PBEsol+DMFT predicts that Pt substituting for Ni in ZrNiBi (F-43m) (1 in 8) has a maximum PM-phase persistent d-shell moment of 0.038 μB and a max. d-shell μ_inst of 0.974 μB.
PBEsol+DMFT gives orthorhombic Fe-Ni-Pt-In compound Fe2NiPt4In (Fmmm) a maximum PM-phase persistent d-shell moment of 2.773 μB and a max. d-shell μ_inst of 2.945 μB.
PBEsol+DMFT predicts that the (111) surface of Fe3Sn (Pm-3m) (6.5 Å film) has a maximum PM-phase persistent d-shell moment of 2.032 μB and a max. d-shell μ_inst of 2.456 μB.
PBEsol+DMFT gives cubic Mn-Co-Al compound MnCo2Al (Fm-3m) a maximum PM-phase persistent d-shell moment of 3.236 μB and a max. d-shell μ_inst of 3.460 μB.
PBEsol+DMFT predicts that a neutral Sr vacancy in SrCuCrS3 (P21/m) (24-atom cell) has a maximum PM-phase persistent d-shell moment of 3.129 μB and a max. d-shell μ_inst of 3.349 μB.
PBEsol+DMFT predicts that Zr3CrSe6 (R-3) has a maximum PM-phase persistent d-shell moment of 4.403 μB and a max. d-shell μ_inst of 4.478 μB.
PBEsol+DMFT predicts that the point defect O_N in monoclinic manganese palladium nitride Mn2PdN (C2/m) (on 1 of 8 sublattice sites) has a maximum PM-phase persistent d-shell moment of 3.706 μB and a max. d-shell μ_inst of 3.871 μB.
PBEsol+DMFT gives the point defect C_N in tetragonal calcium rhodium palladium nitride Ca2RhPdN (P4/mmm) (on 1 of 6 sublattice sites) a maximum PM-phase persistent d-shell moment of 0.112 μB and a max. d-shell μ_inst of 1.189 μB.
PBEsol+DMFT gives the (100) surface of BaMn2Ge2 (I4/mmm) (4.0 Å film) a maximum PM-phase persistent d-shell moment of 3.412 μB and a max. d-shell μ_inst of 3.576 μB.
PBEsol+DMFT gives Pt substituting for Co in Heusler TiCo2Al (Fm-3m) (1 in 16) a maximum PM-phase persistent d-shell moment of 0.435 μB and a max. d-shell μ_inst of 1.584 μB.
PBEsol+DMFT predicts that the (001) surface plane of tetragonal zirconium vanadium manganese germanide Zr2VMnGe2 (P-4m2) (7.1 Å thick) has a maximum PM-phase persistent d-shell moment of 1.339 μB, a max. d-shell μ_inst of 2.389 μB and a mass enhancement m*/m of 1.673.
PBEsol+DMFT gives cubic niobium aluminum carbide Nb3Al2C (P4132) a maximum PM-phase persistent d-shell moment of 0.110 μB and a max. d-shell μ_inst of 1.696 μB.